(110) Ba₂ZnSn surface (#225), film 8.7 angstroms in thickness by DFT (LDA) (remark: doubtful: it includes the strain energy of another functional's geometry) => surface energy σ 0.57 J m⁻²